CNTi3W (Amm2) by PBEsol (remark: without LO-TO splitting) -> highest zone-center phonon frequency 757 cm⁻¹
Se3TaTeW (P3m1), +1.5% shear strain between [0001] and [1-100] by r2SCAN+D3(BJ) (remark: without LO-TO splitting) -> highest zone-center phonon frequency 294 cm⁻¹
RbHgGaF6 (P312) by HISS+SOC (remark: without LO-TO splitting) -> highest zone-center phonon frequency 531 cm⁻¹
CaCu4Pd (F-43m), on the lattice of CaPdAg4 by PET-OMAD-S (machine-learned potential) (remark: without LO-TO splitting) -> highest zone-center phonon frequency 148 cm⁻¹
Cd2Se5Zn3 (R3m), on the lattice of Mg2Zn3Se5 by PBEsol (remark: without LO-TO splitting) -> highest zone-center phonon frequency 243 cm⁻¹
PbSe5Sn4 (R-3m) by BEEF-vdW (remark: without LO-TO splitting) -> highest zone-center phonon frequency 148 cm⁻¹
AgAlZr (P-6m2), +0.75% uniaxial strain along [0001] by MACE-MPA-0 (machine-learned potential) (remark: without LO-TO splitting) -> highest zone-center phonon frequency 290 cm⁻¹
Al3AsBi3Ga (P3m1) by LDA (remark: without LO-TO splitting) -> highest zone-center phonon frequency 345 cm⁻¹
SrAg2Te2 (P-3m1) by PBEsol (remark: without LO-TO splitting) -> highest zone-center phonon frequency 130 cm⁻¹
BaHg4In4Sr3 (Pm), on the lattice of BaSr3Zn4In4 by PBEsol (remark: without LO-TO splitting) -> highest zone-center phonon frequency 164 cm⁻¹
S3Sb6Se2Te4 (Cm), at 3 GPa by PET-OMat-S+D3(BJ) (machine-learned potential) (remark: without LO-TO splitting) -> highest zone-center phonon frequency 254 cm⁻¹
C2F6S (P21/m), at 1 GPa by PET-MAD-S 1.6+D3(BJ) (machine-learned potential) (remark: without LO-TO splitting) -> highest zone-center phonon frequency 1793 cm⁻¹
BaKO6V2 (Fm-3m) by PBEsol (remark: without LO-TO splitting) -> highest zone-center phonon frequency 724 cm⁻¹
AgAlCu2 (P4/mmm) by r2SCAN (remark: without LO-TO splitting) -> highest zone-center phonon frequency 265 cm⁻¹
Ag4ScSr2YZn2 (C222) by HSE06 (remark: without LO-TO splitting) -> highest zone-center phonon frequency 186 cm⁻¹
Br2O4Sr (Ccce) by r2SCAN+D3(BJ) (remark: without LO-TO splitting) -> highest zone-center phonon frequency 753 cm⁻¹
molybdenum trichloride (R-3c) by HSE06 (remark: without LO-TO splitting) -> highest zone-center phonon frequency 347 cm⁻¹
chalcopyrite GeSb2Zn, -3% biaxial strain in the (001) plane by LDA (remark: without LO-TO splitting) -> highest zone-center phonon frequency 236 cm⁻¹
MoReS3Te (P3m1) by rev-vdW-DF2 (remark: without LO-TO splitting) -> highest zone-center phonon frequency 443 cm⁻¹
Li2HgSnSeTe3 (Cm), +1.6% uniaxial strain along [010] by r2SCAN (remark: without LO-TO splitting) -> highest zone-center phonon frequency 348 cm⁻¹
GaSSbSe3 (P1) by PET-OMAD-S (machine-learned potential) (remark: without LO-TO splitting) -> highest zone-center phonon frequency 339 cm⁻¹
KTe3V (C2221) by MACE-MPA-0 (machine-learned potential) (remark: without LO-TO splitting) -> highest zone-center phonon frequency 231 cm⁻¹
Sr2CaAl (P4mm) by SevenNet-0 (machine-learned potential) (remark: doubtful: it relaxed to a cell whose proportions differ from the given one's by over 8%; without LO-TO splitting) -> highest zone-center phonon frequency 175 cm⁻¹
dicobalt silicide (P63/mmc) by PBEsol (remark: without LO-TO splitting) -> highest zone-center phonon frequency 430 cm⁻¹